Calculations on neutral interstitial Se in Ta3CrSe8 in P-6m2 (supercell size: 36 atoms) with rVV10 (remark: not the ground state) yield a largest host-atom relaxation distance of 1.573 Å.
Calculations on the (110) surface of Ag2HgGeSe2Te2 in Fmm2 (15.3 Å film) with HSE06 yield a CBM depth below vacuum of 4.3 eV.